Simulation summary

DFT-r2SCAN predicts that a sheet of ordered HfS₀.₇₅Te₀.₇₅Se₀.₅ (remark: doubtful: it includes the strain energy of another functional's geometry) has a mixing energy relative to isostructural Hf₄S₃Se₅ and Hf₄S₃Te₅ sheets of 3.976 meV per atom.